Calculated properties

1. ordered InP$_{0.5}$As$_{0.5}$ in P$\bar{4}$m2, +2% biaxial strain in the (110) plane: GFN1-xTB (tight binding) frequency of the lowest Γ-point optical mode (negative values denote imaginary frequencies) 37.38 cm^-1